| crystal | symmetry | method | result |
|---|---|---|---|
| Ir2ZrHfLa | No. 119 | r2SCAN | mean Bader charge (La) 1.47 e; mean Bader charge (Hf) 1.42 e; mean Bader charge (Zr) 1.44 e; mean Bader charge (Ir) -2.16 e |
| NpPb2CsCl8 | No. 2 | r2SCAN+U | mean Bader charge (Cs) 0.88 e; mean Bader charge (Pb) 1.35 e; mean Bader charge (Np) 2.13 e; mean Bader charge (Cl) -0.71 e |
| ordered Mg0.5Cd0.5Se | No. 115 | r2SCAN+rVV10 | mean Bader charge (Mg) 1.65 e; mean Bader charge (Cd) 0.81 e; mean Bader charge (Se) -1.23 e |
| SnNi5Sb | No. 123 | r2SCAN | mean Bader charge (Ni) -0.14 e; mean Bader charge (Sn) 0.54 e; mean Bader charge (Sb) 0.19 e |
| PtGe2 | No. 58 | r2SCAN | mean Bader charge (Pt) -0.79 e; mean Bader charge (Ge) 0.40 e |
| Al12RhY4 | No. 229 | r2SCAN | mean Bader charge (Y) 1.38 e; mean Bader charge (Rh) -3.56 e; mean Bader charge (Al) -0.16 e |
| C2H4N3O4PZn | Pca21 | r2SCAN+rVV10 | mean Bader charge (Zn) 1.38 e; mean Bader charge (C) 1.11 e; mean Bader charge (P) 3.88 e; mean Bader charge (O) -1.51 e; mean Bader charge (N) -1.01 e; mean Bader charge (H) 0.39 e |
| Zn3PtBa4 | No. 25 | r2SCAN | mean Bader charge (Ba) 1.04 e; mean Bader charge (Pt) -1.65 e; mean Bader charge (Zn) -0.84 e |
| ZnPtRh | No. 6 | r2SCAN | mean Bader charge (Rh) -0.11 e; mean Bader charge (Pt) -0.50 e; mean Bader charge (Zn) 0.61 e |
| Al4MnCa | No. 51 | r2SCAN | mean Bader charge (Ca) 1.30 e; mean Bader charge (Mn) -2.98 e; mean Bader charge (Al) 0.42 e |
| ScAuSrSe3 | No. 12 | r2SCAN | mean Bader charge (Sr) 1.52 e; mean Bader charge (Au) -0.11 e; mean Bader charge (Sc) 1.81 e; mean Bader charge (Se) -1.07 e |
| Ga2Ag3Sc2 | No. 65 | r2SCAN | mean Bader charge (Sc) 1.46 e; mean Bader charge (Ag) -0.39 e; mean Bader charge (Ga) -0.87 e |
| YCeSeS | No. 160 | r2SCAN | mean Bader charge (Ce) 1.45 e; mean Bader charge (Y) 1.76 e; mean Bader charge (Se) -1.50 e; mean Bader charge (S) -1.71 e |
| Zr2NbRu3 | Cmmm | r2SCAN | mean Bader charge (Zr) 1.54 e; mean Bader charge (Nb) 1.11 e; mean Bader charge (Ru) -1.40 e |
| Sm2BaSe4 | No. 62 | r2SCAN+rVV10 | mean Bader charge (Ba) 1.46 e; mean Bader charge (Sm) 1.89 e; mean Bader charge (Se) -1.31 e |
| hexagonal CoSe | - | r2SCAN | mean Bader charge (Co) 0.59 e; mean Bader charge (Se) -0.59 e |